| compound | system | theory | remark | result |
|---|---|---|---|---|
| H loss from adsorbed (CH₃)₃CNH₂ to give (CH₃)₃CNH* and H* on β-Mo₂N(001) with Mo/N termination | - | rev-vdW-DF2 | not checked against measurements | reaction energy (each species adsorbed separately) -0.25 eV |
| reaction Ta((CH3)3CN)(N(CH3)2)(NH3)* → Ta((CH3)3CN)(N(CH3)2)* + NH3* on N-terminated ε-TaN(10-11) | - | r2SCAN+rVV10//rev-vdW-DF2 | this method puts whole depositions too far uphill | reaction energy (each species adsorbed separately) -0.43 eV |
| amorphous Al₂O₃ with 7.2 OH groups/nm² | F atom (bonded to Mo, and to Al of the surface) of intact adsorbed MoF6, surface coverage 0.90 nm⁻² | PBEsol ΔSCF on r2SCAN+rVV10 geometries | its lab check passed, but had no case like this; one small patch, and a learned potential made the glass; the surface is metastable, as it has a lower form; includes a rearrangement of the slab; at best metastable, as a reacted form is lower; a bond of the surface opens | core-level F 1s binding energy (from the vacuum level of the adsorbate-free surface, calibrated to one measured line) 690.34 eV |
| aqueous cleavage of the Si-H bond of Si(OSiH3)(SiH3)2-H (a cluster model of silicon's native oxide) by water | extra explicit H2O: 3, medium: pure water, mechanism: associative | ωB97M-V/SMD//B3LYP-D4 | this method missed its lab check | gas-phase electronic part of the Gibbs energy barrier at 25 °C 75.6 kJ/mol; continuum solvation part of the Gibbs energy barrier at 25 °C -21.2 kJ/mol; zero-point part of the Gibbs energy barrier at 25 °C -6.8 kJ/mol; thermal enthalpy part of the Gibbs energy barrier at 25 °C -1.7 kJ/mol; entropic (-TΔS) part of the Gibbs energy barrier at 25 °C 48.0 kJ/mol |
| 2H-WS₂ | La incorporated on the W sublattice, atoms exchanged with reservoirs of the pure elements | r2SCAN+rVV10 with HSE06 band edges | not converged with the cell's size; not checked against measurements | formation energy with Fermi level in mid gap 1.89 eV; most stable charge with Fermi level in mid gap -2 e |
| amorphous In-Ga oxide (In:Ga = 1:1) | O atom (bonded to 2 In and 1 Ga; 3.42 Å from the defect) at interstitial H (charge -1; as a hydroxyl; nearest metals In at 2.6 Å, In at 2.7 Å, Ga at 2.8 Å, In at 2.8 Å and In at 3.0 Å) | HSE06 on r2SCAN geometries | such values missed their lab check; a learned potential made the glass; the structure isn't a minimum in HSE06; metals trap two of the electrons, and in HSE06 such forms are almost never as stable as charge +1; includes a lasting rearrangement of the glass | quadrupole coupling C_Q of ¹⁷O 5.93 MHz |
| W_Ti defect 1.8 Å beneath the Si-terminated (111) surface of C54-TiSi₂ | a < b < c setting | BEEF-vdW on rescaled rev-vdW-DF2 geometries | the same calculation in rev-vdW-DF2 missed its lab check on pure metals; the clean surface is partly reconstructed | substitution energy (W taken from solid W, Ti returned to solid Ti) 1.15 eV; segregation energy (from the like site 4.7 Å deep, negative if this site is favored) 0.42 eV |
| the reaction Cu(hfac)(cod)* → Cu(cod)* + hfac* on Cu(111) | cod: 1,5-cyclooctadiene, hfac: hexafluoroacetylacetonate | RPBE//rev-vdW-DF2 | no saddle was found on the path | energy of the proposed path's top relative to the gas-phase reactant 1.93 eV |
| rutile TiO₂ supercell (8 formula units) containing 1 oxygen vacancy and 1 Mg substituting for Ti | (001) film, biaxial strain ε = 0%, minimum-energy configuration among those sampled, Cm space group | DD-PBE0 on r2SCAN+rVV10 geometries | not checked against measurements | computed band gap 3.65 eV |
| reaction acac* → CH3C(CH)O* + CH3CO* on Al/Rh-terminated RhAl(110) | acac: acetylacetonate | harmonic transition-state theory on RPBE//rev-vdW-DF2 | - | log10 of the forward rate constant in s⁻¹ (200 °C) 8.7; log10 of the forward rate constant in s⁻¹ (300 °C) 9.5; log10 of the forward rate constant in s⁻¹ (400 °C) 10.1; log10 of the backward rate constant in s⁻¹ (300 °C, per site at unit coverages) 6.3 |
| dissociation of adsorbed Ta(CH₃)₃ into adsorbed Ta(CH₃)₂ and CH₃ on the Si-terminated TaSi₂(101̄2) surface | - | RPBE//rev-vdW-DF2 | the surface itself rearranges | activation barrier from the adsorbed reactant 0.37 eV |
| amorphous Si₃N₄ surface with 4.3 NH₂ nm⁻² and 4.3 NH nm⁻² | reaction [C5H7O2]* + Ru(C6H6)(chd) → [C5H7O2]Ru(C6H6)* + chd (Ru(C6H6)(chd) = (benzene)(1,3-cyclohexadiene)ruthenium) at a full inhibitor layer of acetylacetone (enol) (bound by Hacac + NH2* → C5H7O2* + NH3; 3.4 per nm²), 1.16 nm² supercell, gas pressure 10 Pa | transition-state theory on HSE06-D3(BJ)//r2SCAN+rVV10 | not checked against measurements; from a constrained structure, not a true saddle; its edge-sharing tetrahedra may be unusually reactive; one patch of a glass that a learned potential made; the products lie above the transition state; the slab has a lower form; with estimated vibrations | log10 of the net rate per site in s⁻¹, ignoring competing reactions (150 °C) -32.3; log10 of the net rate per site in s⁻¹, ignoring competing reactions (250 °C) -25.8; log10 of the net rate per site in s⁻¹, ignoring competing reactions (350 °C) -21.4 |
| oxygen vacancy in TiN(111)/a-HfO₂/TiN(111) stack with 5.2 extra O atoms per nm² | amorphous HfO₂ region, 9.4 Å away from the last atomic plane of the electrode at interface 1, bonded to 4×Hf, 8.6×10¹³ cm⁻² | LAK | one site in one model | charge state at the electrode's Fermi level 0.00 e |
| Rh(CH₂CHCHCH₂)_ads on rhodium (111) | - | optB88-vdW//rev-vdW-DF2 | the same calculation in rev-vdW-DF2 missed its lab check | formation energy (against Rh(s), CH4(g) and H2(g)) 3.81 eV |
| clean Ir(111) surface | intact adsorbed SiMe3(OMe), surface coverage 0.98 nm⁻² | r2SCAN on r2SCAN+rVV10 geometries | - | work function with the adsorbate 4.28 eV |
| a-InGaZnO (In:Ga:Zn = 2:1:1) | O atom (bonded to 2 In and 2 Zn; 3.39 Å from the defect) at an O vacancy holding one H (charge -1; as H on metal; the missing O was bonded to 1 Ga and 2 Zn; nearest metals Zn at 1.6 Å, Ga at 1.6 Å, Zn at 2.2 Å, Zn at 2.6 Å and In at 3.3 Å) | r²SCAN | such values missed their lab check; a learned potential made the glass; the structure isn't a minimum in HSE06; it may ionize in a larger cell; metals trap two of the electrons, and in HSE06 such forms are almost never as stable as charge +1 | quadrupole coupling C_Q of ¹⁷O 2.09 MHz; field-gradient asymmetry η 0.54 |